compound; symmetry; system; method; remark; formation energy E_f [eV]
perovskite KMgF3; Pm-3m; neutral K vacancy, 35-atom cell, from the pure elements; PBE; doubtful: it includes the strain energy of another functional's geometry; 6.30
GaIn4P5; No. 8; neutral native In interstitial, supercell size: 30 atoms, reference: pure elements; PBE+D3(BJ); doubtful: it includes the strain energy of another functional's geometry; 2.91
N3Sc2Y; No. 164; neutral H at an interstitial site, supercell size: 24 atoms, reference: pure elements; PBEsol; -; 0.47
CoO6V2; No. 12; neutral F at an interstitial site, supercell size: 27 atoms, reference: pure elements; PBE; doubtful: it includes the strain energy of another functional's geometry; -1.37